First-principles data

## polar orthorhombic (Pca21) ZrO2 with Te on 3.12% of the cation sites, stress-free, one quasi-random Zr31TeO64 cell
r2SCAN+rVV10 results
remark: not checked against measurements
unit-cell parameter a: 5.283 Å
b lattice parameter: 5.068 Å
c-axis lattice parameter: 5.088 Å

## CrB-type NbB (Cmcm)
r2SCAN (VASP) results
remark: not checked against measurements
A_FS (sum of spin-up and spin-down): 21.3 Å⁻²
⟨v_F⟩: 6.89 ×10⁵ m/s
electronic density of states at the Fermi energy, N(E_F): 0.235 states/(eV atom)

## amorphous Si3N4 with surface densities of 4.3 NH2 and 4.3 NH per nm², HfCl4 adsorbed on a full inhibitor layer of benzoic acid (bound by PhCOOH + NH2* → C7H5O2* + NH3; 4.3 per nm²), less one molecule per cell,, surface cell area 1.16 nm²
transition-state theory on HSE06-D3(BJ)//r2SCAN+rVV10 results
remark: not checked against measurements; one patch of a glass that a learned potential made; the slab has a lower form; with estimated vibrations
Arrhenius activation energy of molecular desorption at 250 °C: 0.65 eV
log10(k_des/s⁻¹) for molecular desorption at 150 °C: 8.7
log10(k_des/s⁻¹) for molecular desorption at 250 °C: 10.2
log10(k_des/s⁻¹) for molecular desorption at 350 °C: 11.2

## amorphous InGaZnO4, O atom (bonded to 1 In and 2 Ga; 3.99 Å from the defect) at interstitial H (charge -1; as H on metal; nearest metals Zn at 1.6 Å, In at 2.1 Å, Zn at 2.8 Å, In at 3.0 Å and Ga at 3.3 Å)
LAK on r2SCAN geometries results
remark: such values missed their lab check; a learned potential made the glass; usually not the lowest form at this charge
C_Q (e²qQ/h) of ¹⁷O: 4.69 MHz

## the reaction TaF5* + AlH2* → TaF4* + AlH2F* on Al-terminated Al3Ta(110)
optB88-vdW//rev-vdW-DF2 results
remark: the same calculation in rev-vdW-DF2 missed its lab check
barrier height from the separately adsorbed reactants: 0.07 eV

## wurtzite GaN co-doped with Ca (16.7% of cation sites) and Hf (16.7% of cation sites), 0 GPa, Ga32Ca8Hf8N48 quasirandom supercell, single configuration
DFT-LDA results
remark: not checked against measurements
k_t^2: 7.8 %

## amorphous indium-zinc oxide (1:2 In:Zn), O atom (bonded to 1 In and 2 Zn; to 2 In and 2 Zn without the defect; 2.78 Å from the defect) at an O vacancy (charge +2; the missing O was bonded to 3 In and 2 Zn; nearest metals Zn at 2.2 Å, In at 2.4 Å, In at 2.4 Å, Zn at 2.4 Å and In at 2.6 Å)
HSE06 on r2SCAN geometries results
remark: such values missed their lab check; a learned potential made the glass
C_Q (e²qQ/h) of ¹⁷O: -2.69 MHz

## Mo (Im-3m), (7 7 -2) surface, unreconstructed, vicinal to (110)
LDA on rescaled PBEsol geometries results
remark: not checked against measurements
specific surface energy: 3.4 J m-2